According to DFT-PBEsol, CsKNa2SeTe (P4mm, no. 99) has a C44 of 7.84 GPa, an energy of mixing ΔE_mix (reference states: K2Na2SeTe and Cs2Na2SeTe, both in space group P4mm) of 6.245 meV per atom, a Poisson's ratio νH in the Hill approximation of 0.284, a vL (polycrystal) of 2.977 km s⁻¹, a transverse sound velocity vt of the polycrystalline aggregate of 1.635 km s⁻¹ and a Debye temperature from elastic constants of 168.0 K.
According to DFT-PBEsol, the (001) surface of Sc2Ti2CBi2 (I4/mmm) (14.9 Å film) has a surface energy σ of 0.58 J/m2.
According to PBEsol+D3, the (100) surface of AuSnSb2 (Cmmm) (11.8 Å film) has a D(E) averaged from about 0.2 eV below to about 0.2 eV above EF of 0.524 states/eV per atom.
At the DFT (LDA) level, V2Sn3Te10 (C2/m, no. 12) shows a D(E) averaged from about 0.4 eV below to about 0.4 eV above EF of 0.682 states/eV per atom.
At the DFT-PBEsol level, the (100) surface plane of SrLa4Pt4 (I4/m, no. 87) (t_film = 14.3 Å) shows a work function φ of 3.07 eV.
According to r2SCAN+SOC, a substitutional As impurity at the N site (site 3 of 4) in In5GaN4Sb2 (Cm, no. 8) (As doping level: 12.5%) has a D(E) averaged from about 0.4 eV below to about 0.4 eV above EF of 0.122 states/eV per atom.
At the HSE12s level, NiCu3O6 (Cmmm, no. 65) shows a highest spin moment of any atom of 1.217 μB.
At the HISS level, the (110) surface of Hg2SSe (I-42d) (6.4 Å film) shows a VBM depth below vacuum of 6.20 eV.
According to DFT (r2SCAN), a neutral vacant N site (next to 1 Al and 5 Ta) in Ta2MoAlN2 (P4/nmm, no. 129) (calculated in a cell of 48 atoms) has a mean radial shift ⟨Δr⟩ of the defect's first neighbours (negative if inward) of -0.099 Å and a maximum host-atom displacement Δr_max of 0.289 Å.
At the SevenNet-l3i5 (machine-learned potential) level, the (010) surface of LaBiO2Se (P21/m) (4.1 Å film) shows a surface energy σ of 0.46 J/m2.
At the v2-sregTM level, a (100)-oriented film of Sc2Se (~7 Å thick, outermost Sc replaced by Lu) shows a work function φ of 3.46 eV.
According to N12-SX, a neutral vacant O site (site 3 of 5) in ScAgH4Cr2O10 (P-1, no. 2) (calculated in a cell of 36 atoms) (remark: doubtful: differences from other cells or methods may come from unequal k-meshes, smearings or other settings) has a highest spin moment of any atom of 0.881 μB.
According to DD-r2SCANH, LaInOSe2 (Aem2, no. 39) has a calculated width of the largest electronic gap close to EF of 2.060 eV and a calculated gap between the highest occupied and lowest unoccupied levels of 2.060 eV.
At the r2SCAN+rVV10 level, the (001) surface plane of TaPt2 (Cmcm, no. 63) (t_film = 11.8 Å) shows a work function φ of 5.05 eV.
According to DFT-PBEsol, a substitutional Mg impurity at the Bi site in AuBiOS (Cmme, no. 67) (1 out of 8) has a D(E) averaged from about 0.4 eV below to about 0.4 eV above EF of 0.129 states/eV per atom.
At the DFT-PBEsol level, the (100) surface of SrZnGa2Sn (Imm2) (6.7 Å film) shows a work function φ of 4.03 eV.
According to DFT-PBEsol, a substitutional Au impurity at the Nb site in A15 Nb3Ir (1 out of 24) (remark: doubtful) has a substitutional energy of 0.81 eV.
At the hybrid DFT (HSE06) level, a (110)-oriented film of CaLaCuGa (~10 Å thick, outermost Ca replaced by Ba) shows a calculated E_gap of 0.00 eV.
At the DFT-PBEsol level, a substitutional Sn impurity at the Fe site in Rb3FeO3 (C2/m, no. 12) (1 out of 6) shows a net spin magnetization integrated over the cell of 4 μB and a highest spin moment of any atom of 3.396 μB.
At the BEEF-vdW level, the (010) surface plane of Sc3Hf2NbN6 (C2/m, no. 12) (t_film = 14.1 Å) (remark: doubtful: it includes the strain energy of another functional's geometry) shows a surface energy σ of 2.84 J/m2.
At the DFT-PBEsol level, Be2SnSiP4 (I-4, no. 82) shows a directional harmonic mean hole mass ⟨1/mh*⟩⁻¹ of 0.258 m_e, a Voigt–Reuss–Hill shear modulus of 58.55 GPa, a Young's modulus (Voigt–Reuss–Hill average) of 143.5 GPa, a C11 of 145.1 GPa and a C12 of 58.25 GPa.
At the mBEEF level, a substitutional Au impurity at the Pt site (next to 5 Ag and 3 Pt) in Sr2Pt5Ag5 (Pmmm, no. 47) (1 out of 10) (remark: doubtful: it includes the strain energy of another functional's geometry) shows a substitutional energy of -0.10 eV.
According to MS0, the (010) surface of CuHg2InSe4 (Cm) (10.5 Å film) has a conduction band minimum below the vacuum level of 4.45 eV.
At the DFT (LDA) level, a substitutional La impurity at the Sr site in SrPdAg4 (F-43m, no. 216) (1 out of 4) (remark: doubtful: the average over energy may be far from the value at the Fermi level itself, and can even change the other way) shows a D(E) averaged from about 0.4 eV below to about 0.4 eV above EF of 0.343 states/eV per atom.